We ran GGA-PBEsol on LaYNi2C4 (space group Pmm2, No. 25) (1 + 1 superlattice) and found that its density of electronic states g(E) within roughly 0.4 eV on either side of the Fermi level is 0.382 states/eV per atom.